Computed values

HSE12 run on Sc5Ag4Al (P4/mmm), (110) surface, 7.2 Å film finished: work function = 3.62 eV
DFT-HSE06 run on RuPdP(110) slab (No. 216), 3.9 Å thick finished: work function = 4.95 eV
DFT-HSE06 run on Mg4In3Ga2, (110) thin film, thickness: approx. 8 Å, indexing: ordered cell, substitution: Hg for outermost In finished: work function = 3.87 eV
DFT-HSE06 run on Ti3TaMo8(001) slab (No. 71), 14.3 Å thick finished: work function = 4.06 eV
DFT-r2SCAN run on Li2UN2 (P-3m1), (11-20) surface, 8.6 Å film finished: work function = 2.48 eV
TM run on Y2Rh2Au(101) slab (No. 127), 10.1 Å thick finished: work function = 3.33 eV
WC run on La6CO5(010) slab (No. 12), 10.9 Å thick finished: work function = 0.90 eV
DFT-PBEsol run on UCuGa(10-10) slab (No. 194), 11.9 Å thick finished: work function = 4.62 eV